Task: estimate the r²SCAN+rVV10//rev-vdW-DF2 result for MoCl4* + H* → MoCl3* + HCl* over Mo(321) at an H precoverage of 10.8 per nm² (lateral cell area: 1.11 nm²) (remark: the same calculation in rev-vdW-DF2 missed its lab check on clean surfaces' barriers; an adsorbed state may be short-lived; it may split as it lands; the layer rearranges into a higher form than its reference, and a lower one may exist; only an estimate, as no saddle converged).
Answer: E_act vs. separately adsorbed reactants 2.20 eV

Task: estimate the HSE06 ΔSCF result for an added N atom (bonded to 1 O at 1.45 Å, 1 Ga at 1.91 Å, 1 Zn at 1.96 Å and 1 In at 2.17 Å; 2.2 Å into the amorphous InGaZnO4 from the interface) at an O vacancy with added N (charge +1; 2.2 Å into the amorphous InGaZnO4 from the interface) in a stack of amorphous SiO2 on amorphous InGaZnO4 (model 2) (remark: atoms' shifts narrowly missed their lab check; one small model of the interface; includes a wider rearrangement of the stack; atoms move off their sites).
Answer: N 1s BE vs. amorphous InGaZnO4 VBM (calibrated to one measured line) 396.27 eV